{"formula": "orthorhombic CsNaCd₈P₆", "sg": "Pmmm, No. 47", "xc": "GGA-PBE", "remark": "doubtful: the gap is so narrow that the bands may be crossed or inverted", "calculated bandgap [eV]": 0.12}